Cu2TiS3 [No. 11]
functional: r2SCAN+rVV10
electron effective mass along b: 0.55 m_e
electron effective mass at 5° from the c axis: 1.6 m_e
electron effective mass at 5° from the normal to the bc plane: 4.7 m_e

C6H5ClN2O2 [No. 2]
functional: r2SCAN+rVV10
avg. Bader vol. (C): 9.2 Å^3
avg. Bader vol. (H): 4.7 Å^3
avg. Bader vol. (O): 15.4 Å^3
avg. Bader vol. (N): 11.5 Å^3
avg. Bader vol. (Cl): 29.8 Å^3